Simulation summary

Within B3LYP-D4/C-PCM with no outer waters, aqueous [Pb(C3H4N2)2(H2O)4]²⁺ (distorted pentagonal pyramidal, singlet, ligand bound by 2 ring N, protonated at ring N ×2; ligand, in any protonation state: pyrazole) is found to have a distance from the most positive H to its bonded O atom of 0.970 Å, a ZPE correction of 631.4 kJ/mol and a coordination number of the Pb center of 6. Pb(C$_{2}$H$_{7}$NO)$_{2}$(H$_{2}$O)²⁺ (aq) (roughly square pyramidal, singlet, ligand bound by 2 alcohol OH and 2 amine N, protonated at coordinated alcohol O ×2; ligand, in any protonation state: ethanolamine) was studied in B3LYP-D4/C-PCM with no outer waters, where its distance from the most positive H to its bonded O atom equals 0.970 Å, its ZPE correction equals 587.7 kJ/mol and its coordination number of the Pb center equals 5. [Ir(C$_{6}$H$_{5}$N$_{3}$)(H$_{2}$O)$_{5}$]³⁺(aq) (octahedral, singlet, ligand bound by 1 ring N, protonated at ring N; ligand, in any protonation state: benzotriazole) was studied in B3LYP-D4/C-PCM with no outer waters, where its distance from the most positive H to its bonded O atom equals 0.976 Å, its ZPE correction equals 632.2 kJ/mol and its coordination number of the Ir center equals 6. Ga(C$_{5}$H$_{8}$NO$_{2}$)(H$_{2}$O)$_{4}$²⁺ (aq) (octahedral, singlet, ligand bound by 1 amine N and 1 carboxyl O; ligand, in any protonation state: L-prolinate) was studied in B3LYP-D4/C-PCM with no outer waters, where its distance from the most positive H to its bonded O atom equals 0.974 Å, its ZPE correction equals 623.6 kJ/mol and its coordination number of the Ga center equals 6. Within B3LYP-D4/C-PCM with no outer waters, [Ca(C$_{4}$H$_{4}$O$_{6}$)(OH)(H$_{2}$O)$_{4}$]⁻ in aqueous solution (distorted octahedral, singlet, ligand bound by 1 carboxyl O, protonated at alcohol O ×2; ligand, in any protonation state: L-tartrate) is found to have a distance from the most positive H to its bonded O atom of 0.969 Å, a ZPE correction of 519.9 kJ/mol and a coordination number of the Ca center of 6. [Sc(C$_{6}$H$_{5}$O$_{7}$)(OH)(H$_{2}$O)$_{3}$]⁻ in aqueous solution (distorted capped trigonal prismatic, singlet, ligand bound by 1 alcohol OH and 2 carboxyl O, protonated at coordinated alcohol O; ligand, in any protonation state: citrate) was studied in B3LYP-D4/C-PCM with no outer waters, where its distance from the most positive H to its bonded O atom equals 0.970 Å, its ZPE correction equals 536.1 kJ/mol and its coordination number of the Sc center equals 7. Within B3LYP-D4/C-PCM with no outer waters, aqueous [Ge(C6H5O7)]⁻ (distorted trigonal pyramidal, singlet, ligand bound by 1 alcohol O and 2 carboxyl O, protonated at carboxyl O; ligand, in any protonation state: citrate) is found to have a distance from the most positive H to its bonded O atom of 1.007 Å, a ZPE correction of 310.5 kJ/mol and a coordination number of the Ge center of 3. aqueous [ReO3(C6H5O2)(H2O)] (distorted octahedral, singlet, ligand bound by 1 phenolic O and 1 phenolic OH, protonated at coordinated phenolic O; ligand, in any protonation state: catecholate) was studied in B3LYP-D4/C-PCM with no outer waters, where its distance from the most positive H to its bonded O atom equals 0.973 Å, its ZPE correction equals 350.9 kJ/mol and its coordination number of the Re center equals 6.